La4Ni6RhSb6 (space group Im-3m) by DFT-PBE => magnetic moment 0.00 μB/atom
MnRb2Se2 (space group Ibam), +1.8% shear strain between [010] and [100] by DFT-PBE => magnetic moment 1.00 μB/atom
Ba2CuO6Te (space group I4/mmm) by PBE+D4 => magnetic moment 0.10 μB/atom
Ni2O4Zn spinel by DFT (LDA) => magnetic moment 0.28 μB/atom
Ba2TiMoS6 (space group P-3m1) by DFT-PBEsol => magnetic moment 0.03 μB/atom
NaMnF3 (space group Pm-3m) by PBE+U => magnetic moment 0.00 μB/atom
SrCaHfIrO6 (space group I-4), +2.25% uniaxial strain along [100] by DFT-PBE => magnetic moment 0.09 μB/atom
Mn2CoAgSb2 (space group R3m), on the lattice of Mn2CoCuSb2 by DFT-PBE => magnetic moment 1.33 μB/atom